Compound	Case	Method	Remark	Result
amorphous HfO2 with 6.7 OH per nm²	Al atom (bonded to 3 C, and to O of the surface) of intact adsorbed AlMe3, coverage 0.84 per nm²	r²SCAN ΔSCF on r²SCAN+rVV10 geometries	not checked against measurements; one small patch, and a learned potential made the glass; a bond of the surface opens	Al 2p3/2 binding energy shift relative to Al bonded to 3 C in gas-phase trimethylaluminum -2.18 eV; initial-state part of the Al 2p3/2 shift (relative to Al bonded to 3 C in gaseous AlMe3) -0.98 eV; final-state (screening) part of the Al 2p3/2 shift (relative to Al bonded to 3 C in gaseous AlMe3) -1.20 eV
vacant O site in amorphous In–Zn oxide (In:Zn = 1:1)	sample #6, 162 atoms	DFT (r2SCAN)	a learned potential made the glass; not checked against measurements; the RPA puts such levels lower in energy; the neutral vacancy may ionise in a larger cell	thermodynamic (+2/0) level measured downwards from the conduction band minimum, with the site optimized separately for each charge state -0.42 eV
Al_4 cluster on the clean InP(110) surface	minimum-energy configuration found, non-reacted with the surface	r²SCAN+rVV10	this method missed its lab check; may include a change of the surface itself; rests on an intact structure that is metastable against reacting with the surface; the flat form isn't level	energy per atom to break the cluster up completely into isolated adatoms on the surface 0.48 eV; energy required to detach a single atom from the cluster onto the bare surface as an isolated adatom 1.03 eV; energy per atom relative to the bulk metal 0.68 eV; E_bind per atom, free-atom reference (positive = stable) 3.06 eV; dissociation energy into adsorbed 2-atom and 2-atom clusters 1.43 eV
Cu(CH3N(CH3)CH2C(CH3)O)(dmap) adsorbed on Cu(111)	dmap: 1-dimethylamino-2-propoxide	rev-vdW-DF2	-	net Bader charge of the adsorbate -0.22 e; change in work function due to adsorption of one adsorbate per 1.41 nm² -1.61 eV; ω_max of the adsorbate (harmonic) 3077 1/cm